First-principles data

cubic K2PRb (Fm-3m) by r²SCAN -> calculated band gap 1.52 eV